Simulation summary

adsorbed Ta(NH₃)Br₃ species on the N-terminated (101̄1) facet of ε-phase TaN by rev-vdW-DF2 (remark: some starts fell apart, so it may be short-lived) → minimum adsorbate–surface Ta–N distance 2.09 Å, shortest bond between an Ta atom of the adsorbate and an Ta atom of the surface 2.61 Å, minimum adsorbate–surface Br–Ta distance 2.71 Å, length of the longest Ta-Br bond within the adsorbed species 2.92 Å, adsorbate Ta–N bond length 2.33 Å, length of the longest N-H bond within the adsorbed species 1.03 Å